DFT results

Al(SO4)F (P-1), (100) surface by r2SCAN+rVV10 -> electron affinity (semilocal DFT) 3.38 eV, semi-local DFT ionization potential (IP) 10.80 eV
Ba2SiTe4 (P2_1/m), (10-1) surface by HSE06, as a correction to r2SCAN+rVV10 -> IP (HSE06) 4.36 eV, electron affinity χ of the lowest-energy surface calculated with HSE06 2.59 eV
B-Nb2O5 (C2/c) by TASK -> computed difference between the minimum direct gap and the fundamental gap with the TASK functional 0.14 eV
Ca2MnWO6 (P21/c) by r2SCAN+U -> degree of elongation of the equilibrium particle shape 1.04, Wulff shape flatness 1.039, relative area of the most exposed facet family in the Wulff construction 25 %, area-averaged γ of the equilibrium crystal shape (ECS) 1.12 J/m², nanoparticle formation energy (size 5 nm) -2.680 eV per atom, sphericity Ψ of the equilibrium particle shape 0.94
Dy3InN (Pm-3m) by DFT (r2SCAN) -> crystal density 9.30 g/cc, ΔE vs. competing phases -107 meV/atom, D(EF) 0.36 per eV per atom
Cu6GeWS8 (P6_3mc) by DFT (r2SCAN) -> bulk modulus K 66 GPa
Zn2SnSiP4 (I-4), (100) surface by r2SCAN+rVV10 -> E_surf 1.12 J/m²
byströmite (MgSb2O6) by r2SCAN+U+rVV10 -> magnetic moment 0.00 μ_B/atom
ZnSO4 (Pnma) by DFT (r2SCAN) -> degree of elongation of the equilibrium particle shape 1.21, Wulff shape flatness 1.23, relative area of the most exposed facet family in the Wulff construction 44 %, area-averaged γ of the equilibrium crystal shape (ECS) 0.52 J/m², nanoparticle formation energy (size 5 nm) -1.517 eV per atom, sphericity Ψ of the equilibrium particle shape 0.912
A15 Mo3Ge (Pm-3n), (110) surface by DFT (r2SCAN) -> WF 4.56 eV
CaCo2O4 (I4_1/a) by r2SCAN+U -> E_form -1.78 eV per atom
CdPd3S4 (P4_2/m) by r2SCAN+rVV10 -> magnetic moment 0.00 μ_B/atom
Ba3Ru2O9 (R-3m), (10-14) surface by RPBE -> Ead of O using RPBE 2.70 eV
Ga2GeO5 (Pnnm), (110) surface by DFT (r2SCAN) -> E_surf 0.64 J/m²
Cu3Ir4O12 (Im-3), (310) surface by DFT (r2SCAN) (remark: on the second side of (310), next to Cu and O) -> dissociation barrier of adsorbed H2 (r2SCAN) 0.42 eV, r2SCAN final-state (FS) energy of H2 split into neighbouring adsorbates -0.84 eV, transition-state (TS) energy for H2 splitting at the r2SCAN level -0.05 eV
As2SeS2 (P2_1/c) by r2SCAN+rVV10 -> elastic shear modulus 15 GPa, modulus of elasticity 36 GPa
LaGeBO5 (P3_1) by hybrid DFT (HSE06) -> computed Eg (direct) 6.10 eV
Rb2ZrV2O8 (P-3), (0001) surface by r2SCAN+U -> E_surf 0.15 J/m²
Ag3SeF2 (Immm), (010) surface by r2SCAN+rVV10 -> WF 5.37 eV
AcH2I (P-3m1), Sb incorporated on the I sublattice by the study of a defect (r2SCAN+rVV10, against HSE06's band edges) -> ΔEf of the defect at midgap under optimal growth conditions for its formation 3.57 eV
Sc2Zr3O9 (C2/m), (110) surface by r2SCAN+rVV10 (remark: the crystal distorts in a learned potential) -> electron affinity (semilocal DFT) 3.81 eV, semi-local DFT ionization potential (IP) 6.24 eV
CsAsTe2 (C2/c) by hybrid DFT (HSE06) -> computed bandgap 1.18 eV
Zr3Tc2Tl (P-3m1), (10-13) surface by DFT (r2SCAN) -> WF 4.09 eV
corundum-type Rh2O3 by DFT (r2SCAN) -> crystal density 7.97 g/cc, ΔE vs. competing phases 7 meV/atom, cohesive energy (E_coh) 4.77 eV per atom; vs observed: density 8.2 g/cm³ (hexagonal, 298 K)